Computed values

At the ωB97M-V/SMD//B3LYP-D4 level, the aqueous cleavage of the Si-Cl bond of Si(SiH3)3-Cl (a cluster model of silicon after a halogen's etch) by F⁻ (4 further explicit waters, etchant at 1 mol/L, associative path) (remark: this method missed its lab check; no saddle was found, so a constrained structure stands in for it) shows a G(TS1) − G(separated reactants) for Si–F formation at 25 °C of 27.1 kJ/mol and a ΔG(isolated reactants → transition state 2) for cleavage of the Si–Cl bond at 25 °C of 16.7 kJ/mol.
At the PBE0-D3(BJ)/SMD//B3LYP-D4 level, the oxidation of the Si-Si bond in the silicon cluster model SiH(SiH3)2-SiH3 by H2O2 in aqueous solution (stepwise oxidative pathway, 1 M etchant, 3 added explicit waters) (remark: this method missed its lab check; in ωB97M-V/SMD it lies below a neighboring minimum, so is no barrier from that side) shows a G_rel of the 1st TS (Si–O formation with 2-fold H transfer, 25 °C, separated reactants as reference) of 93.1 kJ/mol.
According to LC-ωPBE-D3(BJ)/SMD//B3LYP-D4, H3PO4 attack on cyclic SiF2O(SiH2O)2 (a molecular model of strained SiO2) in aqueous solution with cleavage of the Si–O bond at SiF2-O (plus 3 explicit H2O, etchant conc. 1 M, proceeding associatively) (remark: this method missed its lab check; in ωB97M-V/SMD it lies below a neighboring minimum, so is no barrier from that side) has a G(TS1) − G(separated reactants) for Si–O formation at 25 °C of 31.2 kJ/mol.
According to LC-ωPBE-D3(BJ)/SMD//B3LYP-D4, the aqueous cleavage of the Sn-O bond of Sn(CH3)(OH)2-OSn(OH)2CH3 (a cluster model of a tin-oxo resist) by H2PO4⁻ (pathway with the entering group first bound to the metal, at 1 M etchant with 3 more explicit waters) (remark: this method missed its lab check; the vibrations don't confirm a saddle; includes the metal's uptake of water; the metal may hold too few waters; forms with a further bridge, which can be much lower, were left out) has a G(TS1) − G(separated reactants) for Sn–O formation at 25 °C of -7.4 kJ/mol.
At the ωB97M-V/SMD//B3LYP-D4 level, the aqueous cleavage of the Si-Si bond of SiH(GeH3)(SiH3)-SiH3 (a cluster model of SiGe) by HF (3 further explicit waters, etchant at 1 mol/L, associative path) (remark: this method missed its lab check; in ωB97M-V/SMD it lies below a neighboring minimum, so is no barrier from that side) shows a G_rel of the 1st TS (Si–F formation with 2-fold H transfer, 25 °C, separated reactants as reference) of 79.9 kJ/mol.
According to ωB97M-V/C-PCM//B3LYP-D4, the splitting of the silicon–bromine bond of Si(SiH3)3–Br (a cluster mimicking silicon etched with a halogen) by solvent water with assistance from HF (plus 3 explicit H2O, etchant conc. 1 M, proceeding associatively) (remark: this method missed its lab check; no saddle was found, so a constrained structure stands in for it) has a G(TS1) − G(separated reactants) for Si–O formation at 25 °C of 45.1 kJ/mol.
According to ωB97M-V/C-PCM//B3LYP-D4, the hydrolysis in liquid water of the Si–O linkage of a Si(CH3)(OH)2-OSi(OH)3 cluster representing a low-dielectric-constant organosilicate (microsolvated by 3 additional waters, in pure water, associative channel) (remark: this method missed its lab check; in ωB97M-V/SMD it lies below a neighboring minimum, so is no barrier from that side) has a G_rel of the 1st TS (Si–O formation with 2-fold H transfer, 25 °C, separated reactants as reference) of 102.5 kJ/mol and a ΔG_TS2 (Si-O breaking + H transfer, T = 25 °C, relative to the free reactants) of 106.7 kJ/mol.
According to r2SCAN-D4/SMD//B3LYP-D4, the aqueous cleavage of the Ge-Si bond of GeH(GeH3)2-SiH3 (a cluster model of SiGe) by F⁻ (3 further explicit waters, etchant at 1 mol/L, direct path with no adduct) (remark: this method missed its lab check; no saddle was found, so a constrained structure stands in for it) has a relative Gibbs free energy of TS1 (Ge-F bond making, Ge-Si bond breaking, 25 °C, separated reactants = 0) of 176.2 kJ/mol and a G(TS2) − ΣG(isolated reactants) for the Ge–O bond-forming step at 25 °C of 180.3 kJ/mol.
According to LC-ωPBE-D3(BJ)/SMD//B3LYP-D4, the aqueous cleavage of the Si-O bond of SiF3-OSi(CH3)3 (a cluster model of a silylated oxide or low-k film) by acid hydrolysis with H3O⁺ (plus 3 explicit H2O, etchant conc. 1 M, proceeding associatively) (remark: this method missed its lab check; no saddle was found, so a constrained structure stands in for it) has a G(TS1) − G(separated reactants) for Si–O formation at 25 °C of 57.4 kJ/mol.
According to r2SCAN-D4/SMD//B3LYP-D4, OH⁻-induced splitting of SiH(GeH3)F-GeH3 (SiGe model cluster) at its Si–Ge bond under aqueous conditions (plus 3 explicit H2O, etchant conc. 1 M, proceeding associatively) (remark: this method missed its lab check; in ωB97M-V/SMD it lies below a neighboring minimum, so is no barrier from that side) has a G_rel of the 1st TS (Si–O formation with 2-fold H transfer, 25 °C, separated reactants as reference) of 28.6 kJ/mol.
According to ωB97M-V/SMD//B3LYP-D4, Si–N bond cleavage in SiH3-NHSiH3 (H-rich nitride or polysilazane model cluster) via acidic hydrolysis with aqueous H3O⁺ (plus 3 explicit H2O, etchant conc. 1 M, proceeding associatively) (remark: this method missed its lab check; no saddle was found, so a constrained structure stands in for it) has a G(TS1) − G(separated reactants) for Si–O formation at 25 °C of 38.9 kJ/mol and a ΔG_TS2 (Si-N breaking + H transfer, T = 25 °C, relative to the free reactants) of 31.2 kJ/mol.
At the DLPNO-CCSD(T)/CBS//B3LYP-D4 plus ωB97M-V/SMD solvation level, the aqueous cleavage of the B-N bond of B(OH)2-NHB(NH2)2 (a cluster model of boron nitride) by water (microsolvated by 3 additional waters, in pure water, associative channel) (remark: this method missed its lab check; in ωB97M-V/SMD it lies below a neighboring minimum, so is no barrier from that side) shows a G(TS1) − G(separated reactants) for B–O formation at 25 °C of 64.5 kJ/mol.